Calculated properties

1. tetragonal silver cadmium aluminum selenide (AgCd2AlSe4) in I-42m, #121: hybrid DFT (HSE06) calculated lowest direct bandgap 1.85 eV
2. orthorhombic diantimony triselenide in Pnma, #62: hybrid DFT (HSE06) calculated lowest direct bandgap 1.45 eV, calculated band gap including spin-orbit coupling 1.32 eV; vs experiment: smallest direct gap 1.22 eV, band gap 1.2 eV (orthorhombic)
3. triclinic copper phosphide (CuP10) in P-1, #2: hybrid DFT (HSE06) calculated lowest direct bandgap 1.72 eV
4. orthorhombic Na2SiAs2 in Ibam, #72: hybrid DFT (HSE06) calculated lowest direct bandgap 1.59 eV, calculated band gap including spin-orbit coupling 1.28 eV